Computed values

According to rev-vdW-DF2, the reaction cyclo[C(CC)CCH(O)CHCHCH]* + O* → cyclo[C(CC)CCH(O)CCHCH]* + OH* on Mo(111) (remark: not checked against measurements) has a reaction energy (each species adsorbed separately) of 0.99 eV.
According to RPBE//rev-vdW-DF2, the dissociation of adsorbed CH$_3$C(O)CHCHC(CC)CC into adsorbed CH$_2$C(O)CHCHC(CC)CC and H on Ru(10$\bar{1}$1) (remark: not checked against measurements) has a reaction energy (each species adsorbed separately) of -0.28 eV.